| compound | case | functional | remark | Co 2p3/2 binding energy (referenced to the Fermi level, calibrated to one measured line) [eV] |
|---|---|---|---|---|
| bare Co(0001) | surface Co atom (bonded to 9 Co, and to Ru of the adsorbate; level with the adsorbate-free surface's top heavy atom; one of 3 alike) beside intact adsorbed RuCp2, coverage 1.19 per nm² | r2SCAN ΔSCF on r2SCAN+rVV10 geometries | its lab check passed, but had no case like this; partly dissociated, with a bond stretched by over 18%; its calibration, in a metal, may not carry over; at best metastable, as a reacted form is lower; about the mean of a spin-split line | 778.43 |
| (111)-oriented CoSi2 with a bare surface ending in the atomic planes Si, Co, Si | surface Co atom (bonded to 6 Si, and to O and W of the adsorbate; 0.5 Å below the adsorbate-free surface's top heavy atom) beside reacted WOCl4 (split into Cl2OW (on Co and Si), Cl (on Si) and Cl (on Co and Si)), surface concentration Γ = 0.91 nm⁻² | RPBE ΔSCF on r2SCAN+rVV10 geometries | its lab check passed, but had no case like this; its calibration, in a metal, may not carry over; other products may be lower | 778.38 |
| pristine Mo(110) | Co atom (bonded to H and 4 C, and to 3 Mo of the surface) of intact adsorbed dicobalt hexacarbonyl tert-butylacetylene, surface concentration Γ = 0.65 nm⁻² | RPBE ΔSCF on r2SCAN+rVV10 geometries | its lab check passed, but had no case like this; partly dissociated, with a bond stretched by over 18%; its calibration, in a metal, may not carry over; less sure for a transition metal in a compound | 779.31 |